Calculated properties

According to DFT (r2SCAN), BaRu2In9 (P6/mmm) has a mean Bader basin volume (Ba) of 31.1 Å³, a mean Bader basin volume (Ru) of 20.4 Å³ and a mean Bader basin volume (In) of 24.8 Å³. According to DFT (r2SCAN), Ag3Au2In (C2/c) has a mean Bader basin volume (Ag) of 16.9 Å³, a mean Bader basin volume (Au) of 20.7 Å³ and a mean Bader basin volume (In) of 17.1 Å³. At the DFT (r2SCAN) level, YSc$_{3}$Rh$_{4}$ (R$\bar{3}$m, #166) shows a mean Bader basin volume (Y) of 13.6 Å³, a mean Bader basin volume (Sc) of 10.4 Å³ and a mean Bader basin volume (Rh) of 23.6 Å³. According to DFT (r2SCAN), La$_{6}$Ag$_{3}$N$_{2}$ (I4/mmm, #139) has a mean Bader basin volume (La) of 26.1 Å³, a mean Bader basin volume (Ag) of 38.7 Å³ and a mean Bader basin volume (N) of 16.5 Å³. According to DFT (r2SCAN), Sr2Pd2ZnGa (Ibam) has a mean Bader basin volume (Sr) of 21.8 Å³, a mean Bader basin volume (Pd) of 32.8 Å³, a mean Bader basin volume (Zn) of 16.8 Å³ and a mean Bader basin volume (Ga) of 17.3 Å³. According to DFT (r2SCAN), Sr$_{2}$HgF$_{6}$ (Immm, #71) has a mean Bader basin volume (Sr) of 16.2 Å³, a mean Bader basin volume (Hg) of 17.8 Å³ and a mean Bader basin volume (F) of 14.7 Å³. At the DFT (r2SCAN) level, Sr2Ir2Ge (C2/c) shows a mean Bader basin volume (Sr) of 18.8 Å³, a mean Bader basin volume (Ir) of 28.0 Å³ and a mean Bader basin volume (Ge) of 20.9 Å³. According to DFT (r2SCAN), Ca$_{8}$Mg (I4/mmm, #139) has a mean Bader basin volume (Ca) of 36.3 Å³ and a mean Bader basin volume (Mg) of 71.0 Å³. According to DFT (r2SCAN), NbVMoRu (P4mm) has a mean Bader basin volume (Nb) of 13.6 Å³, a mean Bader basin volume (V) of 10.4 Å³, a mean Bader basin volume (Mo) of 17.4 Å³ and a mean Bader basin volume (Ru) of 18.8 Å³. According to r²SCAN+rVV10, Rb$_{3}$NaTh$_{2}$S$_{6}$ (C2/m, #12) has a mean Bader basin volume (Rb) of 28.1 Å³, a mean Bader basin volume (Na) of 10.0 Å³, a mean Bader basin volume (Th) of 21.1 Å³ and a mean Bader basin volume (S) of 35.6 Å³. At the r²SCAN+rVV10 level, K₂HgSnTe₂Se₂ (No. 42) shows a mean Bader basin volume (K) of 21.3 Å³, a mean Bader basin volume (Hg) of 26.4 Å³, a mean Bader basin volume (Sn) of 22.0 Å³, a mean Bader basin volume (Te) of 42.0 Å³ and a mean Bader basin volume (Se) of 37.3 Å³. At the DFT (r2SCAN) level, Ti$_{2}$MnRu (Fm$\bar{3}$m, #225) shows a mean Bader basin volume (Ti) of 9.7 Å³, a mean Bader basin volume (Mn) of 15.2 Å³ and a mean Bader basin volume (Ru) of 21.4 Å³. At the DFT (r2SCAN) level, ZrTi$_{2}$Co$_{2}$ (Cmc2$_{1}$, #36) shows a mean Bader basin volume (Zr) of 15.4 Å³, a mean Bader basin volume (Ti) of 11.2 Å³ and a mean Bader basin volume (Co) of 20.1 Å³. According to DFT (r2SCAN), Sr$_{5}$Al$_{2}$Sn$_{7}$ (C2/m, #12) has a mean Bader basin volume (Sr) of 21.9 Å³, a mean Bader basin volume (Al) of 19.0 Å³ and a mean Bader basin volume (Sn) of 41.5 Å³. At the r²SCAN+rVV10 level, In$_{7}$GaBi$_{4}$ (C2/m, #12) shows a mean Bader basin volume (In) of 27.3 Å³, a mean Bader basin volume (Ga) of 26.6 Å³ and a mean Bader basin volume (Bi) of 35.4 Å³. At the DFT (r2SCAN) level, YbCoH$_{3}$ (Pm$\bar{3}$m, #221) shows a mean Bader basin volume (Yb) of 14.5 Å³, a mean Bader basin volume (Co) of 11.9 Å³ and a mean Bader basin volume (H) of 5.6 Å³.